DFT results

FeNiAl2 in R-3m / r2SCAN meta-GGA / density 5.93 g/cm³ / cohesive energy 4.55 eV/atom / states at Fermi level 0.417 per eV per atom
Cs₃RbTlAl₃S₈ in P1̄, No. 2 / r2SCAN meta-GGA / density 3.66 g/cm³ / energy above competing phases 11 meV/atom / cohesive energy 3.81 eV/atom
RaZn₃O₄ (radium zinc oxide) in P3₁21, No. 152 / r2SCAN+rVV10 / density 7.14 g/cm³ / energy above competing phases 58 meV/atom / cohesive energy 4.15 eV/atom
intermetallic Zr₃NbAl₂ in P3̄m1, No. 164 / r2SCAN meta-GGA / density 5.92 g/cm³ / energy above competing phases 28 meV/atom / cohesive energy 5.49 eV/atom / states at Fermi level 0.71 per eV per atom
PbO2 in P21/c / r2SCAN meta-GGA / density 9.58 g/cm³ / energy above competing phases -41 meV/atom / cohesive energy 3.79 eV/atom / states at Fermi level 0.02 per eV per atom [experiment: PbO2 (P42/mnm): density 9640 kg/m³ (298 K), cohesive energy 970.7 kJ/mol (standard enthalpy of atomisation at 298 K)]
K₃Zn₂TaTe₆ (potassium zinc tantalum telluride) in I4/mcm, No. 140 / r2SCAN+rVV10 / density 5.18 g/cm³ / energy above competing phases 77 meV/atom / cohesive energy 3.19 eV/atom
Li₂MgO₂ (lithium magnesium oxide) in P6₃/mmc, No. 194 / r2SCAN+rVV10 / density 2.50 g/cm³ / energy above competing phases 99 meV/atom / cohesive energy 4.47 eV/atom
SrMgBe₄As₄ (strontium magnesium beryllium arsenide) in P3̄m1, No. 164 / r2SCAN meta-GGA / density 4.26 g/cm³ / energy above competing phases 15 meV/atom / cohesive energy 3.59 eV/atom
K₄₇Mg₈Cd₂I₆₃ (potassium magnesium cadmium iodide) in Pmm2, No. 25 / r2SCAN+rVV10 / density 3.18 g/cm³ / energy above competing phases 57 meV/atom / cohesive energy 2.78 eV/atom
ZrTiC2 in R-3m / r2SCAN meta-GGA / density 5.83 g/cm³ / energy above competing phases 65 meV/atom / cohesive energy 7.32 eV/atom / states at Fermi level 0.13 per eV per atom
intermetallic Sr₂Ir in I4/mcm, No. 140 / DFT (PBEsol) / density 7.10 g/cm³ / energy above competing phases 117 meV/atom / states at Fermi level 0.49 per eV per atom
PdAuRe₂N₄ (palladium gold rhenium nitride) in P3̄m1, No. 164 / r2SCAN meta-GGA / density 13.30 g/cm³ / energy above competing phases -1 meV/atom / cohesive energy 5.33 eV/atom / states at Fermi level 0.12 per eV per atom
Zr4Ni2In5 in P2/m / r2SCAN meta-GGA / density 7.85 g/cm³ / energy above competing phases 13 meV/atom / cohesive energy 4.46 eV/atom / states at Fermi level 0.45 per eV per atom
Li₄TiO₄ (lithium titanium oxide) in Cmcm, No. 63 / r2SCAN+rVV10 / density 2.64 g/cm³ / energy above competing phases 4 meV/atom / cohesive energy 5.14 eV/atom
Ti₅SiSb₃ in P6₃/mcm, No. 193 / DFT (PBEsol) / density 6.79 g/cm³ / energy above competing phases -9 meV/atom / states at Fermi level 0.52 per eV per atom
Zr₂MoO₆ (zirconium molybdenum oxide) in P1̄, No. 2, non-spin-polarized / r2SCAN meta-GGA / density 5.62 g/cm³ / cohesive energy 6.84 eV/atom / states at Fermi level 0.065 per eV per atom
Y₅Cu₄Zr₁₀N₂₀ (yttrium copper zirconium nitride) in C2/m, No. 12 / r2SCAN meta-GGA / density 5.80 g/cm³ / cohesive energy 6.35 eV/atom / states at Fermi level 0.30 per eV per atom
NiV₂O₆ (nickel vanadium oxide) in Pmc2₁, No. 26 / r2SCAN+U / density 3.80 g/cm³
TaIrB3 in Cmcm / r2SCAN meta-GGA / density 14.13 g/cm³ / energy above competing phases 91 meV/atom / cohesive energy 7.21 eV/atom / states at Fermi level 0.24 per eV per atom
Sc₁₅VFeRu₈Pt₇ in R3m, No. 160 / r2SCAN meta-GGA / density 9.25 g/cm³ / energy above competing phases 75 meV/atom / cohesive energy 5.88 eV/atom / states at Fermi level 0.24 per eV per atom
Bi₂S₃ (bismuth sulfide) in Ia3̄, No. 206 / r2SCAN+rVV10 / density 6.19 g/cm³ / cohesive energy 3.23 eV/atom [experiment: Bi2S3 (Pnma): cohesive energy 2.89 eV per atom (heats of formation); Bi2S3 (bismuthinite, Pnma): density 6.78 g/cm³]
Sc₄O₃N₂ in Cmcm, No. 63 / r2SCAN meta-GGA / density 4.19 g/cm³ / energy above competing phases 97 meV/atom / cohesive energy 6.81 eV/atom
BaAl₂As₂ (barium aluminum arsenide) in P2₁/c, No. 14 / DFT-LDA / density 4.64 g/cm³ / energy above competing phases 0 meV/atom
La5Se7 in C2/m / r2SCAN meta-GGA / density 5.67 g/cm³ / energy above competing phases 22 meV/atom / cohesive energy 5.42 eV/atom / states at Fermi level 0.16 per eV per atom
MnU₂N₃ (manganese uranium nitride) in Immm, No. 71 / r2SCAN meta-GGA / density 12.26 g/cm³ / energy above competing phases 2 meV/atom / cohesive energy 6.14 eV/atom / states at Fermi level 0.53 per eV per atom [experiment: density 12.587 g/cm³ (from lattice constants)]
Nd2Zr2O7 in Fd-3m / r2SCAN meta-GGA / density 6.30 g/cm³ / energy above competing phases -27 meV/atom [experiment: density 6.34 g/cm³]
CdTeI₆ in R3, No. 146 / r2SCAN+rVV10 / density 5.26 g/cm³ / energy above competing phases 3 meV/atom / cohesive energy 1.91 eV/atom
Ti₆N₇ (titanium nitride) in Cm, No. 8 / revTPSS / density 4.92 g/cm³ / states at Fermi level 0.27 per eV per atom
SnGeF₆ in R3̄, No. 148, non-spin-polarized / r2SCAN meta-GGA / density 4.11 g/cm³ / cohesive energy 4.00 eV/atom
Au18Al17PS36 in P-3m1 / B3LYP / density 5.86 g/cm³
Ba10RuO11 in Immm / r2SCAN meta-GGA / density 6.14 g/cm³ / energy above competing phases 25 meV/atom / cohesive energy 5.23 eV/atom
Al₃O₃N in R3̄m, No. 166 / r2SCAN meta-GGA / density 3.74 g/cm³ / energy above competing phases 58 meV/atom / cohesive energy 6.21 eV/atom [experiment: Al3O3N (cubic, Fd-3m): density 3.78 g/cm³ (calculated from lattice parameter)]